First-principles data

gas-phase dissociative ionization e⁻ + BMe2F → BMeF⁺ + CH3 + 2 e⁻
functional: B2GP-PLYP-D3(BJ)//ωB97X-D3(BJ)
remark: not checked against measurements
thermochemical reaction threshold ΔE(0 K): 11.33 eV

one Ca atom on free-standing pristine monolayer 1T-HfS2
functional: RPBE on r2SCAN+rVV10 geometries
remark: the same calculation in r2SCAN+rVV10 missed its lab check; may not be converged
relative energy of the permeation transition state (reference: isolated atom): 1.91 eV

molecular N2 at an interstitial site in a-InGaZnO4 generated with a cooling rate of 270 K/ps, average over void-adjacent sites, E_F = E_C, referenced to gas-phase N2
functional: HSE06 (relaxed in HSE06)
remark: a learned potential made the glass; not checked against measurements; without dispersion
formation energy at charge 0: 0.83 eV

elementary step Si(CH3)3(OC(CH3)(CHC(CH3)(O)))* → Si(CH3)3* + acac* over Ir(111), acac: acetylacetonate
functional: harmonic transition-state theory on r2SCAN+rVV10//rev-vdW-DF2
remark: the same calculation in rev-vdW-DF2 missed its lab check on barriers
log10(k_f/s⁻¹) at 200 °C: -1.7
log10(k_f/s⁻¹) at 300 °C: 0.8
log10(k_f/s⁻¹) at 400 °C: 2.6
log10 of the backward rate constant in site⁻¹ s⁻¹ at 300 °C and unit coverages: -0.1
log₁₀ of the surface reaction probability per collision from the gas phase at 300 °C: 0.0

isolated neutral Hf–Pt diatomic system, lowest-energy state found, zero impact parameter, as a function of c.m. collision energy
functional: scalar-relativistic r2SCAN
remark: not checked against measurements
r_min(E = 300 eV): 0.987 Å
r_min(E = 1000 eV): 0.763 Å
r_min(E = 3000 eV): 0.580 Å

α-gallia in #167, V_O, q = +2, defect density 1×10²⁰ cm⁻³, RTA at 300 K, without phonon-carrier scattering
functional: PBEsol (partly with r2SCAN force constants) + T-matrix and Boltzmann transport
remark: the same calculation in r2SCAN missed its lab check on dopants that give free carriers; the defect's scattering is probably a little low; the change in the bonds probably reaches beyond the atoms calculated; a lower structure may have been missed; this charge state may not be the stable one
phonon frequency at 50% cumulative lattice thermal conductivity: 2.4 THz
phonon mean-free-path threshold below which 50% of heat conduction occurs: 55 nm

nickel in #225, N_i migration, ferromagnetic state, N2 pressure of 1 bar, extrapolated from the dilute limit, ignoring compound formation
functional: r2SCAN + harmonic transition-state theory on rescaled RPBE geometries and vibrations
remark: the same calculation in RPBE missed its lab check on diffusivities; this functional tends to overestimate metals' moments
log₁₀[Φ/(atoms m⁻¹ s⁻¹)] at 100 °C: -15.0
log₁₀[Φ/(atoms m⁻¹ s⁻¹)] at 400 °C: -0.2
log₁₀[Φ/(atoms m⁻¹ s⁻¹)] at 800 °C: 6.7

molybdenum in #229, Mo-site Ga at the energy barrier top for 1/2[1-11] shear on (110)
functional: r2SCAN
remark: not checked against measurements
segregation energy at the site closest to the fault plane (negative = bound): -0.596 eV
change in fault energy per 1% of sites, estimated for a dilute random solid solution: -23.3 mJ/m²